First-principles data

Task: estimate the rev-vdW-DF2//r2SCAN+rVV10 result for HfCl4 adsorbed on a full inhibitor layer of 1,2,4-triazole (bound by triazole + OH* → C2H2N3* + H2O; 3.4 per nm²) on a-SiO2 slab with 4.1 surface OH per nm² (surface cell area 1.45 nm²) (remark: not checked against measurements; one patch of a glass that a learned potential made; the slab has a lower form).
Answer: energy of molecular adsorption, with negative values meaning bound -1.34 eV

Task: estimate the HSE06 on HSE06+D3(BJ) geometries result for a Hf atom (bonded to 6 O at 1.92 to 2.42 Å; 5.7 Å into the amorphous HfO2 from the interface) in a stack of amorphous HfO2 on monolayer MoS2 (remark: one small model of the interface).
Answer: ground-state IAO charge of Hf 1.51 e

Task: estimate the RPBE//r2SCAN+rVV10 result for the reaction HfCp2Me2 → C12H15Hf* + H* (by C-H scission; HfCp2Me2 = bis(cyclopentadienyl)dimethylhafnium) on W(110) (clean surface) (surface cell area 1.13 nm²) (remark: r2SCAN+rVV10 missed its lab check on barriers; a higher saddle may lie on the way; a lower path may exist; the adsorbed molecule has a nearly broken bond).
Answer: activation barrier from the adsorbed state 1.47 eV

Q: What does PBE0-D3(BJ)//ωB97X-D3(BJ) give for the electron-induced fragmentation of a free Si(OSiH3) molecule into a singly charged silicon cation, neutral SiH3O and 2 outgoing electrons (remark: not checked against measurements)?
A: The thermodynamic energy threshold E_thr at 0 K is 13.26 eV.

Q: What does LAK on r2SCAN geometries give for a Zn atom (bonded to 4 O; 3.60 Å from the defect) at an O vacancy holding one H (charge -1; as H on metal; the missing O was bonded to 2 Ga and 1 Zn; nearest metals Ga at 1.6 Å, Zn at 1.7 Å, Ga at 2.1 Å, Ga at 3.1 Å and Zn at 3.5 Å) in amorphous InGaZnO4 (cooled at 3 K/ps) (remark: such values missed their lab check; a learned potential made the glass; it may ionize in a larger cell; metals trap two of the electrons, and in HSE06 such forms are almost never as stable as charge +1)?
A: The ⁶⁷Zn quadrupole coupling C_Q (eQV_zz/h) is -18.9 MHz.

Q: What does r2SCAN+rVV10 give for one Kr atom in Si27C18O45H54 model of organosilicate glass (SiCOH) with a methyl-to-silicon ratio of 2:3 (most stable site in a single supercell, center 2.64 Å from the nearest unperturbed host atom, shortest guest–host distance d(Kr–H) = 2.87 Å) (remark: not checked against measurements; the glass is a bond-switching model)?
A: The incorporation energy E_inc (free-gas reference, negative means bound) is -0.16 eV and the ZPE correction to the solution energy is 0.01 eV.

Q: What does r2SCAN+rVV10 give for the etch step NF3(g) → 2 F (each on 2 Rh) + F (on 3 Rh) + N (on 3 Rh) (NF3 breaking its N-F bond) on clean Rh(111) slab (0.99 nm² supercell) (remark: r2SCAN+rVV10's magnetism here may be an artefact)?
A: The ZPE correction to Ea (from the adsorbed state) is -0.03 eV, the zero-point energy correction to the transition-state energy, relative to the separated reactants is -0.03 eV, the zero-point vibrational energy correction to the adsorption energy before reaction is -0.01 eV and the reaction ZPE change, ΔZPE_rxn (product minus separated reactants) is -0.06 eV.

Task: estimate the ωB97X-D3(BJ) result for gaseous SnF2 (name: tin difluoride).
Answer: mode 1 harmonic frequency (3 modes sorted low to high) 199 cm-1, mode 2 harmonic frequency (3 modes sorted low to high) 593 cm-1 and mode 3 harmonic frequency (3 modes sorted low to high) 613 cm-1

Q: What does HSE06 ΔSCF on r2SCAN geometries give for a N–N defect pair (N_i–N_i) in AlN (charge -2, atom: N with 4 Al at 1.81 to 2.15 Å, 2.4 Å from the defect) (remark: such values missed their lab check)?
A: The N 1s XPS chemical shift relative to the defect-free host is -1.82 eV.

Task: estimate the HSE06 on r2SCAN geometries result for the (110) APB in GaP (F-43m) (after in-plane rigid-body translation from the ideal structure, free electron concentration 10×10²⁰ cm⁻³) (remark: not checked against measurements; the cell has little or no gap).
Answer: fault energy per unit area 554 mJ/m²

Task: estimate the r2SCAN+rVV10 result for Ba-substituted m-phase ZrO2 (P21/c) with a Ba cation fraction of 6.25% and a compensating O-vacancy fraction of 3.12% (polar-phase (111) in-plane lattice, ε∥ = -2%, this phase in its lowest-energy epitaxial orientation, single quasirandom Zr30Ba2O62 supercell).
Answer: mean Born charge of barium 2.88 e, mean Born charge of zirconium 5.29 e and mean Born charge of oxygen -2.65 e

Q: What does ωB97M-V//ωB97X-D3(BJ) give for electron-induced dipolar dissociation (DD) of an isolated Zr(NH2) molecule into Zr⁺ and [NH2]⁻ (remark: not checked against measurements; a ground state's spin is unsure; an atom's spin-orbit lowering may be too small)?
A: The thermodynamic energy threshold E_thr at 0 K is 9.85 eV.

Task: estimate the harmonic transition-state theory on rev-vdW-DF2 result for the reaction H2O* + Cl* → HCl* + OH* on Si/Ti-terminated C54-TiSi2(131) (axes a < b < c) (remark: this method missed its lab check on barriers; freeing the products takes more than this barrier; a reactant or product has no intact minimum).
Answer: log10 of the forward rate constant in s⁻¹ at 200 °C, per site at unit coverages 0.1, log10 of the forward rate constant in s⁻¹ at 300 °C, per site at unit coverages 2.3 and log10 of the forward rate constant in s⁻¹ at 400 °C, per site at unit coverages 3.8

Task: estimate the HSE06 result for C on Si's site next to interstitial H in 4H-SiC (P63mc) (4H polytype, charge 0, spin 1/2, on the hexagonal site of Si, about Cs symmetry, nucleus: C with 1 C at 1.57 Å and 3 Si at 1.91 to 2.00 Å, 1.57 Å from the atom with the most spin).
Answer: ¹³C isotropic hyperfine parameter a_iso -22.1 MHz, ¹³C anisotropic hyperfine parameter b (A∥ = a + 2b) -0.57 MHz, spin density integrated over the atom's Voronoi cell 0.001 electrons, s-orbital spin population in the atom's PAW sphere -0.004 electrons and p-orbital spin population in the atom's PAW sphere -0.015 electrons

Task: estimate the r2SCAN result for an O atom (bonded to 1 In, 1 Ga and 1 Zn; 3.88 Å from the defect) at interstitial H (charge +1; as a hydroxyl; nearest metals Zn at 2.3 Å, Zn at 2.3 Å, Zn at 2.7 Å, Zn at 2.7 Å and Ga at 2.8 Å) in amorphous mixed oxide of indium, gallium and zinc in the atomic proportions 2:1:3 (remark: such values missed their lab check; a learned potential made the glass; the sign means little, as η is near 1).
Answer: ¹⁷O C_Q 4.12 MHz and quadrupole asymmetry parameter η 0.93

Q: What does ωB97X-D3(BJ) give for gaseous PH2Ph⁺ (doublet, cation of: phenylphosphine)?
A: The distance from central P to ligand H is 1.405 angstrom, the distance from central P to ligand C is 1.734 angstrom, the C–P–H angle is 111 degrees and the angle between two P–H bonds is 109 degrees.

Task: estimate the r2SCAN+rVV10 result for the reaction La-O + NH3 → La-NH2 + H-O of one molecule with one La-O bond in amorphous LaAlO3 (at one 2.33 Å bond picked as typical, with the attacked La bonded to 7 O, and the leaving O to 1 Al and 2 La at angles of 98° and 131° to the bond) (remark: this method missed its lab check on reaction energies; a learned potential made the glass; other bonds change too; the search is unsure in glasses with a metal).
Answer: Gibbs energy of reaction ΔrG (25 °C, all partial pressures 1 bar) 1.79 eV, Gibbs energy of reaction ΔrG (400 °C, all partial pressures 1 bar) 2.43 eV and Gibbs energy of reaction ΔrG (900 °C, all partial pressures 1 bar) 3.25 eV

Q: What does HSE06 on r2SCAN+rVV10 geometries give for a rutile TiO2 supercell (8 formula units) containing 1 interstitial Li plus 1 Y substituting for Ti (most favorable arrangement found, P1 symmetry, no external stress) (remark: not checked against measurements)?
A: The computed energy band gap is 3.99 eV.

Q: What does ωB97M-V//ωB97X-D3(BJ) give for the gas-phase ion-pair formation e⁻ + Ge2H4 → GeH2⁺ (as loosely held pieces) + GeH2⁻ + e⁻ (parent molecule: digermene) (remark: not checked against measurements; unsure, as CCSD(T) disagrees)?
A: The thermodynamic energy threshold E_thr at 0 K is 9.26 eV.

Q: What does r2SCAN+rVV10 with HSE06 band edges give for Ta at the Ga position in GaSb (remark: a charge may not be stable)?
A: The highest stable charge state is 1 e and the lowest charge state that is stable is 0.00 e.

Q: What does HSE06 ΔSCF on r2SCAN+rVV10 geometries give for an N atom (in C9H24HfN3; bonded to 2 C and Hf) of the adsorbed product of the step Hf(NEtMe)4 → Hf(NEtMe)3* + NEtMe* on clean wurtzite ZnO(10-10) (surface coverage 0.75 nm⁻²) (remark: not checked against measurements; the product may have lower forms)?
A: The XPS chemical shift of N 1s referenced to N bonded to 2 C and one Hf in TEMAHf vapor is 0.02 eV.

Task: estimate the r2SCAN+rVV10 result for a shorted capacitor of wurtzite AlN (0001) between Ru(0001) electrodes (8 cation planes thick, hcp Ru strained to fit the film, abrupt single-domain model) (remark: the same calculation in HSE06 missed its lab check; sensitive to the k-mesh).
Answer: electron barrier height for polarization directed away from the interface 3.04 eV, Φn (P pointing toward the interface) 3.19 eV, hole injection barrier at the electrode from which the polarization points away 1.89 eV and Schottky barrier for holes ΦBp (P toward the contact) 1.74 eV

Q: What does optB88-vdW//rev-vdW-DF2 give for hydrogen transfer from adsorbed CH3C(CH)CH2 to the N-terminated ε-TaN(10-11) surface to form adsorbed CH3C(CH)CH (remark: not checked against measurements)?
A: The ΔrE for separately adsorbed species is -0.65 eV.

Q: What does rev-vdW-DF2 give for the reaction (Cp)* → cyclo[CCHCHCHCH]* + H* on Si-terminated IrSi(011) (axes b < a < c) (remark: this method missed its lab check)?
A: The transition-state energy relative to the adsorbed reactant is 0.99 eV.